Calculated properties

F2 Se2 Sr2 Zn1 (space group No. 115)
functional: r2SCAN
lowest optical phonon at the zone centre (negative if imaginary): 80.18 cm⁻¹

Nb1 Ru3 Ta1 W1 (space group No. 6)
functional: PET-OMat-S (machine-learned potential)
shear modulus (Hill average): 86.39 GPa
Young's modulus (Hill average): 232.5 GPa
Poisson's ratio (Hill average): 0.346
longitudinal speed of sound in a polycrystal: 5.233 km/s
transverse speed of sound in a polycrystal: 2.541 km/s
elastic Debye temperature: 339.2 K

F2 Ge1 Pb2 Te2 (space group No. 115)
functional: BLYP
hole mass (harmonic mean over directions): 1.386 m_e

Ba2Mn4PbGe3 (space group Amm2)
functional: r2SCAN
remark: doubtful: it relaxed to a cell whose proportions differ from the given one's by over 8%
volume: 24.6 Å³ per atom

Ir1 Mo1 Ti1 W1 (space group No. 216)
functional: PET-OMat-S (machine-learned potential)
shear modulus (Hill average): 100.3 GPa
Young's modulus (Hill average): 264.6 GPa
elastic constant C11: 379.7 GPa
elastic constant C12: 176.4 GPa
elastic constant C44: 99.40 GPa
Poisson's ratio (Hill average): 0.319

GaAl2BN4 (space group R3m)
functional: r2SCAN
electron effective mass: 0.40 electron masses

Mo1 Se4 Zr1 (space group No. 12)
functional: HSE06
magnetic moment: 0.33 μB per atom

Al1 O3 Si1 (space group No. 162)
functional: PET-MAD-S 1.6 (machine-learned potential)
bulk modulus: 161 GPa

Al2 As2 Ga3 P3 (space group No. 44), keeping the In₃Al₂P₃As₂ lattice
functional: MACE-MPA-0 (machine-learned potential)
lowest optical phonon at the zone centre (negative if imaginary): 64.14 cm⁻¹

Ba1 Ge1 Zn1 (space group No. 194)
functional: HSEsol
remark: without LO-TO splitting
highest zone-center phonon: 198 cm⁻¹

B1 Li1 O4 Ti1 (space group No. 82)
functional: PBEsol
lowest optical phonon at the zone centre (negative if imaginary): 197.8 cm⁻¹
mean electronic relative permittivity: 3.593
mean lattice thermal conductivity at 300 K: 5.537 W/(m K)
lattice thermal conductivity across the c axis at 300 K: 5.727 W/(m K)
lattice thermal conductivity along the c axis at 300 K: 5.156 W/(m K)
mean lattice thermal conductivity at 300 K with a single isotope of each element: 5.588 W/(m K)

1T-VSe₂, -2% axial strain in the [0001] direction
functional: LDA
remark: doubtful
energy relative to the unstrained cell: 1.229 meV/atom
uniaxial stress, positive in tension: -0.933 GPa

SrYZn (space group I4/mmm)
functional: HSE06
computed band gap: 0.00 eV

Hf1 N3 Nb1 Ti1 (space group No. 107), at a pressure of 4.5 GPa
functional: r2SCAN
volume: 10.6 Å³ per atom

Co1 Si1 Ti1 (space group No. 189), +2.4% axial strain in the [112̄0] direction
functional: HSE06
remark: without LO-TO splitting
highest zone-center phonon: 458 cm⁻¹

As1 N1 O1 (space group No. 9)
functional: HSE06
volume: 15.2 Å³ per atom